| Formula | System | Functional | Remark | Result |
|---|---|---|---|---|
| gaseous AsCl2(NEtMe) | name: dichloro(ethylmethylamino)arsine | G0W0@ωB97X-D3(BJ)//ωB97X-D3(BJ) | - | BE of occupied level 7 (levels counted from the highest, degeneracies grouped) 12.9 eV; BE of occupied level 8 (levels counted from the highest, degeneracies grouped) 13.1 eV; BE of occupied level 9 (levels counted from the highest, degeneracies grouped) 13.6 eV; BE of occupied level 10 (levels counted from the highest, degeneracies grouped) 13.8 eV; BE of occupied level 11 (levels counted from the highest, degeneracies grouped) 14.4 eV; BE of occupied level 12 (levels counted from the highest, degeneracies grouped) 14.8 eV |
| gaseous dmap | name: 1-dimethylamino-2-propoxyl radical | G0W0@ωB97X-D3(BJ)//ωB97X-D3(BJ) | not checked against measurements | BE of occupied level 7 (levels counted from the highest, degeneracies grouped) 13.0 eV; BE of occupied level 8 (levels counted from the highest, degeneracies grouped) 13.3 eV; BE of occupied level 9 (levels counted from the highest, degeneracies grouped) 13.6 eV; BE of occupied level 10 (levels counted from the highest, degeneracies grouped) 14.0 eV; BE of occupied level 11 (levels counted from the highest, degeneracies grouped) 14.1 eV; BE of occupied level 12 (levels counted from the highest, degeneracies grouped) 14.4 eV |
| gaseous LaOCl | name: chlorooxolanthanum | G0W0@ωB97X-D3(BJ)//ωB97X-D3(BJ) | not checked against measurements | BE of occupied level 7 (levels counted from the highest, degeneracies grouped) 22.6 eV; BE of occupied level 8 (levels counted from the highest, degeneracies grouped) 25.9 eV; BE of occupied level 9 (levels counted from the highest, degeneracies grouped) 26.0 eV; BE of occupied level 10 (levels counted from the highest, degeneracies grouped) 28.5 eV |
| gaseous Lu(OH) | name: hydroxolutetium | G0W0@ωB97X-D3(BJ)//ωB97X-D3(BJ) | not checked against measurements | BE of occupied level 7 (levels counted from the highest, degeneracies grouped) 36.8 eV |
| gaseous SiMe2Cl | name: chlorodimethylsilicon | G0W0@ωB97X-D3(BJ)//ωB97X-D3(BJ) | not checked against measurements | BE of occupied level 7 (levels counted from the highest, degeneracies grouped) 14.4 eV; BE of occupied level 8 (levels counted from the highest, degeneracies grouped) 14.9 eV; BE of occupied level 9 (levels counted from the highest, degeneracies grouped) 16.0 eV; BE of occupied level 10 (levels counted from the highest, degeneracies grouped) 16.5 eV; BE of occupied level 11 (levels counted from the highest, degeneracies grouped) 22.6 eV; BE of occupied level 12 (levels counted from the highest, degeneracies grouped) 23.1 eV |
| gaseous MoCl2(OEt) | name: dichloro(ethoxo)molybdenum | G0W0@ωB97X-D3(BJ)//ωB97X-D3(BJ) | not checked against measurements | BE of occupied level 7 (levels counted from the highest, degeneracies grouped) 12.2 eV; BE of occupied level 8 (levels counted from the highest, degeneracies grouped) 12.2 eV; BE of occupied level 9 (levels counted from the highest, degeneracies grouped) 12.6 eV; BE of occupied level 10 (levels counted from the highest, degeneracies grouped) 12.6 eV; BE of occupied level 11 (levels counted from the highest, degeneracies grouped) 13.0 eV; BE of occupied level 12 (levels counted from the highest, degeneracies grouped) 13.1 eV |
| gaseous HfCl(OMe)3 | name: chlorotrimethoxohafnium | G0W0@ωB97X-D3(BJ)//ωB97X-D3(BJ) | not checked against measurements | BE of occupied level 7 (levels counted from the highest, degeneracies grouped) 15.5 eV; BE of occupied level 8 (levels counted from the highest, degeneracies grouped) 15.5 eV; BE of occupied level 9 (levels counted from the highest, degeneracies grouped) 15.8 eV; BE of occupied level 10 (levels counted from the highest, degeneracies grouped) 22.1 eV; BE of occupied level 11 (levels counted from the highest, degeneracies grouped) 23.6 eV; BE of occupied level 12 (levels counted from the highest, degeneracies grouped) 30.3 eV |
| gaseous Ir(Me-amd)(cod) | name: (1,5-cyclooctadiene)(N,N'-dimethylacetamidinato)iridium | G0W0@ωB97X-D3(BJ)//ωB97X-D3(BJ) | not checked against measurements | BE of occupied level 7 (levels counted from the highest, degeneracies grouped) 10.9 eV; BE of occupied level 8 (levels counted from the highest, degeneracies grouped) 11.0 eV; BE of occupied level 9 (levels counted from the highest, degeneracies grouped) 11.9 eV; BE of occupied level 10 (levels counted from the highest, degeneracies grouped) 12.4 eV; BE of occupied level 11 (levels counted from the highest, degeneracies grouped) 13.5 eV; BE of occupied level 12 (levels counted from the highest, degeneracies grouped) 13.7 eV |
| gaseous SnCl2(OEt) | name: dichloro(ethoxo)tin | G0W0@ωB97X-D3(BJ)//ωB97X-D3(BJ) | not checked against measurements | BE of occupied level 7 (levels counted from the highest, degeneracies grouped) 12.0 eV; BE of occupied level 8 (levels counted from the highest, degeneracies grouped) 12.2 eV; BE of occupied level 9 (levels counted from the highest, degeneracies grouped) 12.3 eV; BE of occupied level 10 (levels counted from the highest, degeneracies grouped) 12.5 eV; BE of occupied level 11 (levels counted from the highest, degeneracies grouped) 13.0 eV; BE of occupied level 12 (levels counted from the highest, degeneracies grouped) 13.4 eV |
| gaseous BHEt | name: ethylhydridoboron | G0W0@ωB97X-D3(BJ)//ωB97X-D3(BJ) | not checked against measurements | BE of occupied level 7 (levels counted from the highest, degeneracies grouped) 15.6 eV; BE of occupied level 8 (levels counted from the highest, degeneracies grouped) 15.9 eV; BE of occupied level 9 (levels counted from the highest, degeneracies grouped) 16.5 eV; BE of occupied level 10 (levels counted from the highest, degeneracies grouped) 21.0 eV; BE of occupied level 11 (levels counted from the highest, degeneracies grouped) 24.5 eV |
| gaseous Zr(NMe2)3 | name: tris(dimethylamido)zirconium | G0W0@ωB97X-D3(BJ)//ωB97X-D3(BJ) | not checked against measurements | BE of occupied level 7 (levels counted from the highest, degeneracies grouped) 13.7 eV; BE of occupied level 8 (levels counted from the highest, degeneracies grouped) 14.9 eV; BE of occupied level 9 (levels counted from the highest, degeneracies grouped) 15.2 eV; BE of occupied level 10 (levels counted from the highest, degeneracies grouped) 15.3 eV; BE of occupied level 11 (levels counted from the highest, degeneracies grouped) 16.0 eV; BE of occupied level 12 (levels counted from the highest, degeneracies grouped) 19.7 eV |
| gaseous IrMeCl | name: chloro(methyl)iridium | G0W0@ωB97X-D3(BJ)//ωB97X-D3(BJ) | not checked against measurements; a ground state's spin is unsure | BE of occupied level 7 (levels counted from the highest, degeneracies grouped) 10.3 eV; BE of occupied level 8 (levels counted from the highest, degeneracies grouped) 11.5 eV; BE of occupied level 9 (levels counted from the highest, degeneracies grouped) 11.6 eV; BE of occupied level 10 (levels counted from the highest, degeneracies grouped) 12.1 eV; BE of occupied level 11 (levels counted from the highest, degeneracies grouped) 12.6 eV; BE of occupied level 12 (levels counted from the highest, degeneracies grouped) 13.1 eV |